{"formula": "B for Si in plane 4 (site 1, with 1 Ge and 3 Si as neighbours) at a contact of amorphous Ti0.33(Si,Ge)0.67 on Si0.5Ge0.5, sample 4", "xc": "PET-MAD (a learned potential, unrelaxed)", "segregation energy relative to the bulk [eV]": -0.0703}